transition-state theory on r2SCAN-D4//PBE0-D3(BJ) run on gas-phase reaction RuF5 + SiH4 → RuHF4 + SiH3F (remark: not checked against measurements; the reactants first form a complex; oxidative addition wasn't searched) finished: log10 of the rate per molecule in s⁻¹ under 100 Pa of the co-reactant (400 °C) = 6.4
transition-state theory on ωB97M-V//PBE0-D3(BJ) run on gas-phase reaction SiH2(NMe2)2 + H2O → SiH2(NMe2)(OH) + HNMe2 (remark: not checked against measurements; the barrier from the reactants' complex may be much higher) finished: log10 of the rate per molecule in s⁻¹ under 100 Pa of the co-reactant (200 °C) = -5.1, log10 of the rate per molecule in s⁻¹ under 100 Pa of the co-reactant (300 °C) = -3.9, log10 of the rate per molecule in s⁻¹ under 100 Pa of the co-reactant (400 °C) = -2.9
transition-state theory on CCSD(T)//PBE0-D3(BJ) run on gas-phase reaction SiMe4 + H2O → SiMe3(OH) + CH4 (remark: not checked against measurements; the barrier from the reactants' complex may be much higher) finished: log10 of the rate per molecule in s⁻¹ under 100 Pa of the co-reactant (200 °C) = -19.9, log10 of the rate per molecule in s⁻¹ under 100 Pa of the co-reactant (300 °C) = -15.9, log10 of the rate per molecule in s⁻¹ under 100 Pa of the co-reactant (400 °C) = -13.1
transition-state theory on r2SCAN-D4//PBE0-D3(BJ) run on gas-phase reaction SiH3Me + H2O → SiH2Me(OH) + H2 (remark: not checked against measurements; the barrier from the reactants' complex may be much higher) finished: log10 of the rate per molecule in s⁻¹ under 100 Pa of the co-reactant (200 °C) = -11.8, log10 of the rate per molecule in s⁻¹ under 100 Pa of the co-reactant (300 °C) = -9.2, log10 of the rate per molecule in s⁻¹ under 100 Pa of the co-reactant (400 °C) = -7.3
transition-state theory on ωB97M(2)//ωB97M-V run on gas-phase reaction WF5 + NH3 → WF4(NH2) + HF (remark: not checked against measurements; the reactants first form a complex; the barrier from the reactants' complex may be much higher) finished: log10 of the rate per molecule in s⁻¹ under 100 Pa of the co-reactant (200 °C) = 2.9, log10 of the rate per molecule in s⁻¹ under 100 Pa of the co-reactant (300 °C) = 2.7, log10 of the rate per molecule in s⁻¹ under 100 Pa of the co-reactant (400 °C) = 2.6
transition-state theory on ωB97M-V//PBE0-D3(BJ) run on gas-phase reaction Rh(acac)(C2H4)2 + H2 → RhH(C2H4)2 + Hacac, acac: acetylacetonato (remark: not checked against measurements; the saddle lies below the separated products; oxidative addition wasn't searched) finished: log10 of the rate per molecule in s⁻¹ under 100 Pa of the co-reactant (200 °C) = -8.5, log10 of the rate per molecule in s⁻¹ under 100 Pa of the co-reactant (300 °C) = -6.2, log10 of the rate per molecule in s⁻¹ under 100 Pa of the co-reactant (400 °C) = -4.6
transition-state theory on PBE0-D3(BJ)//ωB97M-V run on gas-phase reaction TaH5 + NH3 → TaH4(NH2) + H2 (remark: not checked against measurements; the reactants first form a complex; the barrier from the reactants' complex may be much higher; at the collision or kT/h limit) finished: log10 of the rate per molecule in s⁻¹ under 100 Pa of the co-reactant (200 °C) = 7.0, log10 of the rate per molecule in s⁻¹ under 100 Pa of the co-reactant (300 °C) = 6.9
transition-state theory on ωB97M(2)//PBE0-D3(BJ) run on the gas-phase reaction Ru(MeCp)(dmpd) + NH3 → Ru(MeCp)(NH2) + Hdmpd, dmpd: 2,4-dimethylpentadienyl (remark: not checked against measurements; the saddle lies below the separated products; the barrier from the reactants' complex may be much higher) finished: log10 of the rate per molecule in s⁻¹ under 100 Pa of the co-reactant (200 °C) = -16.4, log10 of the rate per molecule in s⁻¹ under 100 Pa of the co-reactant (300 °C) = -11.8, log10 of the rate per molecule in s⁻¹ under 100 Pa of the co-reactant (400 °C) = -8.5
transition-state theory on ωB97M(2)//PBE0-D3(BJ) run on gas-phase reaction Zr(MeCp)2Me(OMe) + HF → Zr(MeCp)2MeF + MeOH (remark: not checked against measurements; the reactants first form a complex; the barrier from the reactants' complex may be much higher) finished: log10 of the rate per molecule in s⁻¹ under 100 Pa of the co-reactant (200 °C) = 4.8, log10 of the rate per molecule in s⁻¹ under 100 Pa of the co-reactant (300 °C) = 4.3, log10 of the rate per molecule in s⁻¹ under 100 Pa of the co-reactant (400 °C) = 4.0
transition-state theory on PBE0-D3(BJ) run on gas-phase reaction AlH3 + H2S → AlH2(SH) + H2 (remark: not checked against measurements; the barrier from the reactants' complex may be much higher) finished: log10 of the rate per molecule in s⁻¹ under 100 Pa of the co-reactant (200 °C) = 5.5, log10 of the rate per molecule in s⁻¹ under 100 Pa of the co-reactant (300 °C) = 5.2, log10 of the rate per molecule in s⁻¹ under 100 Pa of the co-reactant (400 °C) = 5.0
transition-state theory on PBE0-D3(BJ) run on gas-phase reaction Bi(OEt)3 + NH3 → Bi(NH2)(OEt)2 + EtOH (remark: not checked against measurements; the saddle lies below the separated products; the barrier from the reactants' complex may be much higher) finished: log10 of the rate per molecule in s⁻¹ under 100 Pa of the co-reactant (200 °C) = -1.1, log10 of the rate per molecule in s⁻¹ under 100 Pa of the co-reactant (300 °C) = -0.6, log10 of the rate per molecule in s⁻¹ under 100 Pa of the co-reactant (400 °C) = -0.2
transition-state theory on r2SCAN-D4//ωB97M-V run on gas-phase reaction Ru(acac)2(cod) + H2 → RuH(acac)(cod) + Hacac, acac: acetylacetonato, cod: 1,5-cyclooctadiene (remark: not checked against measurements; oxidative addition wasn't searched) finished: log10 of the rate per molecule in s⁻¹ under 100 Pa of the co-reactant (200 °C) = -5.8, log10 of the rate per molecule in s⁻¹ under 100 Pa of the co-reactant (300 °C) = -4.1, log10 of the rate per molecule in s⁻¹ under 100 Pa of the co-reactant (400 °C) = -2.9
transition-state theory on ωB97M(2)//PBE0-D3(BJ) run on the gas-phase reaction WO2F2 + NH3 → WO2F(NH2) + HF (remark: not checked against measurements; the saddle lies below the separated products; the barrier from the reactants' complex may be much higher) finished: log10 of the rate per molecule in s⁻¹ under 100 Pa of the co-reactant (200 °C) = -0.9, log10 of the rate per molecule in s⁻¹ under 100 Pa of the co-reactant (300 °C) = -0.3, log10 of the rate per molecule in s⁻¹ under 100 Pa of the co-reactant (400 °C) = 0.2
transition-state theory on r2SCAN-D4//PBE0-D3(BJ) run on the gas-phase reaction GeCl4 + HF → GeFCl3 + HCl (remark: not checked against measurements; the barrier from the reactants' complex may be much higher) finished: log10 of the rate per molecule in s⁻¹ under 100 Pa of the co-reactant (200 °C) = -7.2, log10 of the rate per molecule in s⁻¹ under 100 Pa of the co-reactant (300 °C) = -5.4, log10 of the rate per molecule in s⁻¹ under 100 Pa of the co-reactant (400 °C) = -4.1
transition-state theory on PBE0-D3(BJ) run on gas-phase reaction La(OiPr)3 + NH3 → La(NH2)(OiPr)2 + iPrOH (remark: not checked against measurements; the saddle lies below the separated products; the reactants first form a complex; the barrier from the reactants' complex may be much higher) finished: log10 of the rate per molecule in s⁻¹ under 100 Pa of the co-reactant (200 °C) = -0.8, log10 of the rate per molecule in s⁻¹ under 100 Pa of the co-reactant (300 °C) = 1.0, log10 of the rate per molecule in s⁻¹ under 100 Pa of the co-reactant (400 °C) = 2.3
transition-state theory on ωB97M-V//PBE0-D3(BJ) run on gas-phase reaction Pt(MeCp)Me3 + H2 → Pt(MeCp)HMe2 + CH4 (remark: not checked against measurements; oxidative addition wasn't searched) finished: log10 of the rate per molecule in s⁻¹ under 100 Pa of the co-reactant (200 °C) = -16.9, log10 of the rate per molecule in s⁻¹ under 100 Pa of the co-reactant (300 °C) = -13.2, log10 of the rate per molecule in s⁻¹ under 100 Pa of the co-reactant (400 °C) = -10.7